Relaxed structures from a DFT study of Ca on Zn's site in MgZn7Se8 (F-43m)

They can include metastable forms and reference structures, such as a clean host or a free molecule. Learned potentials proposed many of the starting structures, and made any amorphous part.

A periodic cell (CaMg4Se32Zn27), relaxed in r2SCAN:
64
Lattice="0 11.4043 0 -11.4043 0 0 0 0 11.4043" pbc="T T T"
Zn -8.556 2.847 0.002
Zn -2.85 8.554 0.003
Se -4.263 1.397 1.395
Se -7.159 4.245 1.449
Se -1.397 4.264 1.393
Se -10.006 7.141 1.395
Se -7.14 10.007 1.392
Se -1.455 9.951 1.447
Se -9.946 1.458 1.453
Se -4.243 7.163 1.454
Zn -8.559 0.002 2.844
Zn -11.402 2.846 2.846
Zn -5.706 2.796 2.795
Zn -8.61 5.696 2.795
Zn -2.802 5.698 2.795
Zn -5.708 8.603 2.797
Zn -0.013 8.554 2.844
Zn -2.85 11.393 2.846
Se -4.114 4.107 4.108
Se -7.299 7.29 4.107
Se -7.164 1.454 4.235
Se -9.948 4.237 4.238
Se -1.461 7.161 4.238
Se -4.243 9.943 4.239
Se -1.399 1.398 4.258
Se -10.008 10.006 4.256
Mg -5.698 0.004 5.696
Zn 0 0 5.698
Zn -8.603 2.795 5.702
Zn -2.799 2.796 5.701
Mg -11.401 5.703 5.695
Ca -5.691 5.715 5.683
Zn -8.61 8.605 5.699
Zn -2.801 8.601 5.705
Se -10.003 1.398 7.138
Se -1.397 10.007 7.136
Se -4.24 1.456 7.161
Se -1.453 4.245 7.155
Se -9.949 7.163 7.159
Se -7.159 9.949 7.154
Se -7.283 4.119 7.279
Se -4.115 7.287 7.293
Zn -2.849 0.002 8.554
Zn -5.705 2.8 8.602
Zn -0.007 2.846 8.553
Zn -8.606 5.696 8.598
Zn -2.799 5.696 8.605
Zn -11.402 8.554 8.554
Zn -5.707 8.602 8.604
Zn -8.556 11.395 8.553
Se -1.458 1.457 9.942
Se -4.24 4.239 9.946
Se -7.167 7.162 9.943
Se -9.947 9.944 9.942
Se -7.141 1.401 9.999
Se -10.004 4.262 9.998
Se -1.399 7.14 10.001
Se -4.264 10.004 10
Mg -11.4 0.003 11.396
Zn -5.702 0 11.4
Zn -2.848 2.845 11.399
Mg -5.7 5.705 11.395
Zn 0.001 5.701 11.4
Zn -8.558 8.554 11.398

A periodic cell (CaMg4Se32Zn27, charge +2), relaxed in r2SCAN:
64
Lattice="0 11.4043 0 -11.4043 0 0 0 0 11.4043" pbc="T T T"
Mg -11.365 0.03 0.023
Zn -8.554 2.885 0.034
Mg -5.581 5.72 0.013
Zn -2.846 8.528 0.03
Zn -8.545 8.589 0.008
Se -10.088 7.211 1.296
Se -4.214 1.384 1.372
Se -7.136 10.038 1.425
Se -1.476 9.999 1.434
Se -9.917 1.502 1.499
Se -7.132 4.338 1.524
Se -1.452 4.29 1.483
Se -4.213 7.184 1.53
Zn -6.07 2.371 2.377
Zn -8.766 5.961 2.798
Zn -5.728 8.608 2.831
Zn -11.318 8.729 2.777
Zn -8.561 0.03 2.886
Zn -11.386 2.872 2.881
Zn -2.653 5.896 2.883
Zn -2.843 11.372 2.909
Se -7.269 7.296 4.183
Se -1.187 7.266 4.195
Se -7.142 1.522 4.339
Se -1.46 1.485 4.289
Se -9.852 4.25 4.257
Se -4.221 9.903 4.26
Se -9.978 10.077 4.307
Ca -6.677 4.607 4.595
Se -3.857 4.832 4.833
Zn -2.762 8.434 5.601
Mg -5.579 0.022 5.717
Mg -11.295 5.735 5.726
Zn -8.62 8.6 5.73
Zn -0.119 11.37 5.702
Zn -2.65 2.885 5.902
Zn -8.741 2.79 5.981
Se -4.119 6.538 6.537
Se -1.505 9.919 7.126
Se -7.145 10.005 7.121
Se -10.083 1.293 7.212
Se -4.206 1.53 7.184
Se -9.927 7.22 7.224
Se -7.244 4.193 7.288
Se -1.179 4.201 7.261
Zn -2.761 5.597 8.429
Zn -2.844 0.026 8.53
Zn -5.722 2.822 8.613
Zn -8.609 5.721 8.598
Zn -0.033 8.574 8.585
Zn -8.539 11.399 8.589
Zn -11.307 2.78 8.726
Zn -6.04 8.855 8.857
Se -4.216 4.263 9.899
Se -1.51 7.124 9.919
Se -7.136 1.426 10.034
Se -1.473 1.441 9.991
Se -7.154 7.126 10.006
Se -9.941 9.954 9.954
Se -4.247 9.967 9.963
Se -9.969 4.307 10.076
Zn -2.834 2.915 11.372
Zn -0.116 5.702 11.371
Zn -5.692 11.37 11.372

A periodic cell (CaMg4Se32Zn27), relaxed in r2SCAN:
64
Lattice="0 11.4043 0 -11.4043 0 0 0 0 11.4043" pbc="T T T"
Se -9.786 1.302 1.304
Se -1.602 4.45 1.252
Se -4.279 1.427 1.422
Se -9.974 7.132 1.422
Se -4.271 7.198 1.442
Se -7.101 9.954 1.412
Se -7.156 4.251 1.452
Se -1.457 9.953 1.456
Ca -0.021 2.861 2.838
Zn -2.913 5.756 2.846
Zn -5.705 8.556 2.849
Zn -5.708 2.851 2.851
Zn -8.502 5.749 2.852
Zn -0.002 8.553 2.851
Zn -8.503 11.351 2.854
Zn -2.907 11.351 2.856
Se -7.16 1.457 4.244
Se -1.462 7.157 4.238
Se -4.277 4.281 4.275
Se -7.099 7.157 4.283
Se -4.27 9.914 4.258
Se -9.974 9.975 4.279
Se -1.592 1.263 4.44
Se -9.79 4.395 4.399
Mg -5.699 0.004 5.698
Zn -5.7 5.705 5.703
Mg -11.403 5.753 5.747
Zn -2.852 8.545 5.704
Zn -8.546 8.557 5.706
Zn -8.504 2.849 5.754
Zn -2.906 2.847 5.756
Zn -0.004 11.352 5.754
Se -9.973 1.423 7.129
Se -4.274 7.13 7.125
Se -4.271 1.445 7.191
Se -1.457 4.247 7.155
Se -7.101 4.289 7.152
Se -9.927 7.183 7.179
Se -7.152 9.952 7.156
Se -1.436 9.951 7.155
Zn -2.851 5.704 8.547
Zn -5.704 2.852 8.551
Zn -0.002 2.85 8.551
Zn -8.55 5.705 8.557
Zn -11.396 8.553 8.551
Zn -5.703 8.554 8.552
Zn -8.547 11.4 8.551
Zn -2.851 11.403 8.559
Se -7.099 1.419 9.949
Se -1.462 1.463 9.948
Se -4.273 4.26 9.911
Se -7.156 7.162 9.943
Se -1.435 7.163 9.944
Se -9.928 9.925 9.923
Se -9.974 4.28 9.973
Se -4.274 9.981 9.975
Zn -0.003 5.756 11.349
Zn -5.7 -0.001 11.402
Zn -8.501 2.852 11.356
Zn -2.913 2.856 11.35
Mg -5.7 5.707 11.401
Zn -8.549 8.547 11.401
Zn -2.849 8.563 11.402
Mg -11.402 11.36 11.352

A periodic cell (CaMg4Se32Zn27, charge +2), relaxed in r2SCAN with forces of up to 0.11 eV/Å left:
64
Lattice="0 11.4043 0 -11.4043 0 0 0 0 11.4043" pbc="T T T"
Mg -5.728 5.664 0.038
Zn -8.543 8.509 0.034
Zn -2.864 8.586 0.058
Se -9.801 1.286 1.365
Se -4.542 1.329 1.401
Se -7.261 4.227 1.476
Se -10.007 7.062 1.515
Se -4.228 7.126 1.465
Se -7.137 9.879 1.469
Se -1.475 9.973 1.488
Ca -10.481 3.921 1.782
Se -1.908 3.784 1.915
Zn -2.903 0.141 2.748
Zn -5.84 2.81 2.892
Zn -0.137 8.522 2.889
Zn -5.585 8.603 2.866
Zn -8.512 11.335 2.889
Zn -3.094 5.707 3.054
Zn -8.364 5.772 3.101
Se -1.539 2.091 3.61
Se -4.136 10.022 4.235
Se -7.2 1.39 4.311
Se -1.504 7.087 4.278
Se -9.992 9.903 4.264
Se -9.8 4.339 4.417
Se -4.541 4.3 4.372
Se -7.009 7.249 4.353
Zn -2.905 2.949 5.559
Zn -8.539 8.536 5.749
Zn -2.875 8.525 5.694
Mg -5.661 11.378 5.727
Zn -8.51 2.814 5.77
Mg -11.385 5.718 5.766
Zn -5.802 5.743 5.864
Zn -11.065 11.077 6.028
Se -4.137 1.464 7.083
Se -1.477 4.213 7.131
Se -1.457 9.973 7.13
Se -9.991 1.438 7.201
Se -7.137 4.233 7.227
Se -4.271 7.13 7.168
Se -9.925 7.155 7.218
Se -7.145 9.931 7.176
Zn -5.584 2.835 8.501
Zn -2.865 5.641 8.52
Zn -11.399 8.579 8.527
Zn -2.875 0.006 8.58
Zn -0.136 2.814 8.582
Zn -8.543 5.669 8.595
Zn -5.721 8.522 8.582
Zn -8.54 11.357 8.572
Se -7.009 1.35 9.855
Se -1.484 7.179 9.927
Se -1.504 1.423 10.017
Se -10.006 4.187 10.042
Se -4.229 4.236 9.98
Se -7.171 7.124 9.982
Se -9.925 9.886 9.953
Se -4.273 9.938 9.975
Zn -11.05 6.165 10.94
Zn -8.365 2.601 11.336
Zn -3.094 2.645 11.396
Zn -5.803 11.242 11.362
Mg -11.385 11.341 11.388

A periodic cell (CaMg8Se64Zn55), relaxed in r2SCAN:
128
Lattice="-11.4043 0 11.4043 0 11.4043 11.4043 -11.4043 11.4043 0" pbc="T T T"
Zn -2.85 2.848 0.003
Zn -8.556 8.553 0.002
Zn -2.851 0.001 2.851
Zn -0.003 2.848 2.851
Zn -5.705 2.851 2.852
Zn -8.554 5.702 2.851
Zn -2.852 5.704 2.852
Zn -11.405 8.554 2.851
Zn -5.703 8.553 2.851
Zn -8.556 11.403 2.851
Se -4.277 4.274 4.277
Se -7.129 7.126 4.277
Se -9.978 9.975 4.275
Se -12.832 12.828 4.275
Zn -8.554 2.851 5.701
Zn -2.853 2.851 5.704
Zn -5.703 5.702 5.703
Zn -14.203 8.607 5.707
Zn -8.554 8.554 5.704
Zn -2.852 8.553 5.702
Zn -11.405 11.404 5.693
Mg -5.702 11.402 5.703
Zn -8.607 14.202 5.706
Mg -11.403 17.103 5.703
Se -7.129 4.274 7.129
Se -4.277 7.126 7.129
Se -12.8 10.007 7.14
Se -10.008 12.799 7.138
Se -9.947 7.158 7.16
Se -7.161 9.944 7.161
Se -15.65 12.861 7.16
Se -12.865 15.647 7.161
Zn -8.556 0.002 8.555
Zn -11.403 2.849 8.556
Zn -5.702 2.851 8.553
Zn -14.202 5.705 8.608
Zn -8.554 5.704 8.554
Zn -2.852 5.702 8.553
Zn -17.106 8.608 8.608
Zn -11.399 8.554 8.556
Zn -5.704 8.553 8.554
Zn -0.004 8.554 8.555
Zn -14.255 11.412 8.556
Zn -8.555 11.398 8.555
Zn -2.851 11.404 8.556
Zn -5.706 14.203 8.607
Zn -11.413 14.254 8.555
Zn -8.608 17.105 8.607
Se -7.159 7.158 9.948
Se -9.946 9.945 9.946
Se -12.861 12.859 9.949
Se -15.649 15.647 9.945
Se -9.977 4.271 9.977
Se -12.8 7.135 10.011
Se -15.672 10.006 10.009
Se -4.274 9.975 9.978
Se -18.536 12.829 9.978
Se -7.138 12.799 10.009
Se -10.008 15.669 10.008
Se -12.833 18.533 9.978
Zn -8.556 2.849 11.403
Zn -11.406 5.688 11.405
Zn -14.255 8.555 11.412
Zn -8.556 8.554 11.399
Zn -2.852 8.554 11.404
Zn -17.121 11.403 11.405
Mg -11.404 11.401 11.405
Zn -5.693 11.405 11.404
Zn -14.255 14.253 11.398
Zn -8.556 14.254 11.412
Mg -17.106 17.103 11.407
Zn -11.405 17.117 11.404
Mg -5.703 17.104 11.404
Mg -11.405 22.804 11.406
Se -12.833 4.27 12.833
Se -10.01 7.135 12.8
Se -18.537 9.974 12.833
Se -7.139 10.008 12.8
Se -15.673 12.797 12.799
Se -4.274 12.829 12.833
Se -12.801 15.67 12.8
Se -9.979 18.532 12.832
Se -15.65 7.158 12.863
Se -12.864 9.945 12.863
Se -21.352 12.86 12.862
Se -9.948 12.86 12.861
Se -18.57 15.643 12.864
Se -7.161 15.647 12.864
Se -15.647 18.566 12.864
Se -12.865 21.347 12.865
Zn -8.609 5.705 14.202
Zn -5.708 8.608 14.202
Zn -17.106 14.201 14.201
Zn -14.201 17.105 14.2
Zn -11.413 8.555 14.254
Zn -14.255 11.398 14.254
Zn -8.557 11.412 14.254
Zn -11.399 14.254 14.254
Se -15.511 15.51 15.51
Se -18.7 18.699 15.515
Se -15.648 9.944 15.648
Se -18.567 12.861 15.647
Se -21.35 15.643 15.645
Se -9.946 15.647 15.648
Se -12.864 18.565 15.648
Se -15.645 21.347 15.646
Se -12.862 7.158 15.65
Se -10.01 10.007 15.671
Se -12.8 12.798 15.672
Se -7.16 12.86 15.651
Zn -8.609 8.608 17.104
Zn -11.406 11.404 17.119
Zn -14.202 14.202 17.105
Ca -17.1 17.105 17.101
Mg -11.406 17.103 17.107
Mg -17.107 22.803 17.107
Se -12.833 9.975 18.537
Se -9.978 12.83 18.536
Se -15.647 12.862 18.567
Se -12.864 15.643 18.569
Se -21.352 18.566 18.567
Se -18.57 21.348 18.569
Se -18.699 15.516 18.698
Se -15.515 18.699 18.7
Se -12.862 12.86 21.352
Se -15.644 15.643 21.351
Se -18.568 18.565 21.351
Se -21.35 21.348 21.35

A periodic cell (CaMg4Se32Zn27), relaxed in HSE06:
64
Lattice="0 11.4043 0 -11.4043 0 0 0 0 11.4043" pbc="T T T"
Zn -8.556 2.847 0.002
Zn -2.85 8.554 0.003
Se -4.263 1.397 1.395
Se -7.159 4.245 1.449
Se -1.397 4.264 1.393
Se -10.006 7.141 1.395
Se -7.14 10.007 1.392
Se -1.455 9.951 1.447
Se -9.946 1.458 1.453
Se -4.243 7.163 1.454
Zn -8.559 0.002 2.844
Zn -11.402 2.846 2.846
Zn -5.706 2.796 2.795
Zn -8.61 5.696 2.795
Zn -2.802 5.698 2.795
Zn -5.708 8.603 2.797
Zn -0.013 8.554 2.844
Zn -2.85 11.393 2.846
Se -4.114 4.107 4.108
Se -7.299 7.29 4.107
Se -7.164 1.454 4.235
Se -9.948 4.237 4.238
Se -1.461 7.161 4.238
Se -4.243 9.943 4.239
Se -1.399 1.398 4.258
Se -10.008 10.006 4.256
Mg -5.698 0.004 5.696
Zn 0 0 5.698
Zn -8.603 2.795 5.702
Zn -2.799 2.796 5.701
Mg -11.401 5.703 5.695
Ca -5.691 5.715 5.683
Zn -8.61 8.605 5.699
Zn -2.801 8.601 5.705
Se -10.003 1.398 7.138
Se -1.397 10.007 7.136
Se -4.24 1.456 7.161
Se -1.453 4.245 7.155
Se -9.949 7.163 7.159
Se -7.159 9.949 7.154
Se -7.283 4.119 7.279
Se -4.115 7.287 7.293
Zn -2.849 0.002 8.554
Zn -5.705 2.8 8.602
Zn -0.007 2.846 8.553
Zn -8.606 5.696 8.598
Zn -2.799 5.696 8.605
Zn -11.402 8.554 8.554
Zn -5.707 8.602 8.604
Zn -8.556 11.395 8.553
Se -1.458 1.457 9.942
Se -4.24 4.239 9.946
Se -7.167 7.162 9.943
Se -9.947 9.944 9.942
Se -7.141 1.401 9.999
Se -10.004 4.262 9.998
Se -1.399 7.14 10.001
Se -4.264 10.004 10
Mg -11.4 0.003 11.396
Zn -5.702 0 11.4
Zn -2.848 2.845 11.399
Mg -5.7 5.705 11.395
Zn 0.001 5.701 11.4
Zn -8.558 8.554 11.398

A periodic cell (CaMg4Se32Zn27, charge +2), relaxed in HSE06:
64
Lattice="0 11.4043 0 -11.4043 0 0 0 0 11.4043" pbc="T T T"
Mg -11.363 0.031 0.023
Zn -8.549 2.885 0.041
Mg -5.578 5.715 0.019
Zn -2.842 8.532 0.027
Zn -8.544 8.597 0.004
Se -10.096 7.217 1.283
Se -4.202 1.369 1.362
Se -7.133 10.039 1.428
Se -1.474 10.007 1.43
Se -9.921 1.499 1.498
Se -7.126 4.346 1.533
Se -1.453 4.289 1.487
Se -4.218 7.186 1.524
Zn -6.061 2.363 2.366
Zn -8.767 5.971 2.787
Zn -5.726 8.607 2.835
Zn -11.322 8.729 2.778
Zn -8.556 0.035 2.886
Zn -11.382 2.875 2.883
Zn -2.653 5.905 2.875
Zn -2.842 11.373 2.915
Se -7.259 7.283 4.186
Se -1.19 7.263 4.207
Se -7.135 1.532 4.346
Se -1.459 1.488 4.287
Se -9.842 4.256 4.256
Se -4.222 9.901 4.268
Se -9.975 10.079 4.304
Ca -6.675 4.605 4.596
Se -3.856 4.845 4.845
Zn -2.771 8.435 5.613
Mg -5.577 0.028 5.711
Mg -11.289 5.733 5.723
Zn -8.613 8.599 5.723
Zn -0.128 11.365 5.699
Zn -2.65 2.877 5.909
Zn -8.753 2.783 5.982
Se -4.134 6.528 6.527
Se -1.508 9.915 7.128
Se -7.142 10.014 7.113
Se -10.094 1.283 7.218
Se -4.213 1.524 7.186
Se -9.928 7.216 7.217
Se -7.242 4.191 7.277
Se -1.182 4.214 7.259
Zn -2.77 5.61 8.432
Zn -2.842 0.022 8.533
Zn -5.719 2.83 8.613
Zn -8.608 5.716 8.595
Zn -0.032 8.574 8.581
Zn -8.541 11.399 8.597
Zn -11.315 2.781 8.728
Zn -6.034 8.844 8.847
Se -4.216 4.27 9.902
Se -1.511 7.127 9.916
Se -7.133 1.429 10.035
Se -1.476 1.435 10.002
Se -7.152 7.115 10.014
Se -9.95 9.955 9.956
Se -4.243 9.963 9.961
Se -9.968 4.304 10.079
Zn -2.838 2.918 11.377
Zn -0.126 5.698 11.366
Zn -5.687 11.366 11.367

A periodic cell (CaMg4Se32Zn27, charge +2), relaxed in DD-RSH-CAM:
64
Lattice="0 11.4043 0 -11.4043 0 0 0 0 11.4043" pbc="T T T"
Mg -11.36 0.032 0.023
Zn -8.544 2.895 0.049
Mg -5.578 5.714 0.023
Zn -2.841 8.532 0.029
Zn -8.537 8.598 0.001
Se -10.105 7.222 1.271
Se -4.191 1.365 1.358
Se -7.131 10.045 1.432
Se -1.467 10.015 1.423
Se -9.924 1.493 1.492
Se -1.455 4.286 1.494
Se -7.113 4.36 1.542
Se -4.226 7.18 1.519
Zn -6.058 2.355 2.359
Zn -8.77 5.977 2.777
Zn -5.726 8.607 2.838
Zn -11.323 8.73 2.78
Zn -8.55 0.043 2.897
Zn -11.373 2.878 2.886
Zn -2.658 5.906 2.878
Zn -2.839 11.372 2.916
Se -7.255 7.277 4.193
Se -1.184 7.254 4.222
Se -1.46 1.493 4.285
Se -9.833 4.262 4.263
Se -4.229 9.909 4.277
Se -9.973 10.081 4.308
Se -7.122 1.541 4.36
Ca -6.681 4.596 4.589
Se -3.874 4.851 4.851
Zn -2.786 8.427 5.616
Mg -5.576 0.032 5.709
Mg -11.28 5.731 5.72
Zn -8.609 8.6 5.726
Zn -0.138 11.361 5.698
Zn -2.655 2.88 5.911
Zn -8.758 2.774 5.988
Se -4.179 6.519 6.519
Se -1.518 9.907 7.127
Se -7.128 10.02 7.103
Se -10.103 1.271 7.224
Se -4.221 1.518 7.181
Se -1.176 4.229 7.249
Se -9.934 7.213 7.214
Se -7.238 4.197 7.271
Zn -2.785 5.614 8.424
Zn -2.84 0.023 8.533
Zn -5.719 2.834 8.612
Zn -8.604 5.72 8.594
Zn -0.033 8.576 8.583
Zn -8.534 11.396 8.599
Zn -11.316 2.784 8.73
Zn -6.014 8.815 8.818
Se -4.223 4.279 9.91
Se -1.521 7.126 9.909
Se -4.237 9.951 9.95
Se -7.13 1.432 10.042
Se -1.47 1.428 10.009
Se -7.138 7.104 10.02
Se -9.954 9.961 9.963
Se -9.965 4.308 10.081
Zn -2.834 2.92 11.376
Zn -0.136 5.697 11.361
Zn -5.675 11.359 11.36

A periodic cell (CaMg4Se32Zn27), relaxed in DD-RSH-CAM:
64
Lattice="0 11.4043 0 -11.4043 0 0 0 0 11.4043" pbc="T T T"
Zn -8.555 2.848 0.002
Zn -2.85 8.555 0.004
Se -9.954 1.45 1.445
Se -4.262 1.396 1.396
Se -7.15 4.254 1.444
Se -1.397 4.261 1.393
Se -10.007 7.141 1.395
Se -4.252 7.153 1.449
Se -7.143 10.006 1.392
Se -1.446 9.958 1.441
Zn -8.559 0.001 2.845
Zn -11.403 2.845 2.846
Zn -5.704 2.797 2.796
Zn -8.607 5.699 2.796
Zn -2.802 5.695 2.796
Zn -5.71 8.603 2.797
Zn -0.01 8.554 2.845
Zn -2.85 11.394 2.845
Se -4.123 4.117 4.119
Se -7.288 7.281 4.118
Se -7.155 1.448 4.246
Se -9.954 4.248 4.246
Se -1.454 7.152 4.247
Se -4.251 9.949 4.248
Se -1.4 1.397 4.258
Se -10.008 10.004 4.257
Mg -5.699 0.003 5.695
Zn 0 0 5.699
Zn -8.602 2.8 5.703
Zn -2.8 2.797 5.699
Mg -11.401 5.705 5.694
Ca -5.692 5.713 5.685
Zn -8.607 8.604 5.699
Zn -2.802 8.601 5.706
Se -10.003 1.399 7.139
Se -1.448 4.253 7.145
Se -7.15 9.955 7.145
Se -1.398 10.006 7.139
Se -4.25 1.449 7.151
Se -9.955 7.154 7.15
Se -7.273 4.13 7.269
Se -4.124 7.279 7.283
Zn -2.85 0.001 8.554
Zn -5.707 2.801 8.599
Zn -0.007 2.848 8.551
Zn -8.603 5.696 8.597
Zn -2.8 5.699 8.602
Zn -11.402 8.553 8.554
Zn -5.705 8.603 8.602
Zn -8.555 11.396 8.551
Se -1.45 1.449 9.95
Se -7.156 7.153 9.95
Se -7.143 1.4 9.999
Se -4.25 4.248 9.951
Se -10.004 4.261 9.998
Se -1.4 7.141 10.002
Se -9.954 9.954 9.95
Se -4.263 10.004 10.002
Mg -11.4 0.003 11.396
Zn -5.703 0 11.399
Zn -2.85 2.845 11.399
Mg -5.7 5.705 11.396
Zn 0 5.7 11.399
Zn -8.559 8.553 11.398
